DFT results

Within rev-vdW-DF2, Ba2CoGa (space group R3m) (+1% uniaxial strain along [11-20]) (remark: doubtful) is found to have a mean Fermi velocity of 2.113 10⁵ m/s.
HfNbC2 (space group R-3m, no. 166) ((11-20)-plane biaxial strain: +2%) was studied in DFT-HSE06, where its mean Fermi velocity equals 7.270 10⁵ m/s.
Within DFT-r2SCAN, WC (space group Fm-3m, no. 225) (remark: doubtful) is found to have a mean Fermi velocity of 7.622 10⁵ m/s.
Within DFT-r2SCAN, Mg2PdNi (space group P4/mmm) (remark: doubtful) is found to have a mean Fermi velocity of 6.125 10⁵ m/s.